Simulation summary

At the HISS level, the nitrogen-on-oxygen substitutional defect in InGaZnO4 (amorphous) (at an O site originally bonded to Zn at 1.97 Å, In at 2.06 Å, In at 2.20 Å, In at 2.21 Å) (remark: a learned potential made the glass; not checked against measurements, and a related check on crystals missed; a single hole may be bound too weakly; one site in one model) shows an effective U parameter (correlation energy) of 0.83 eV.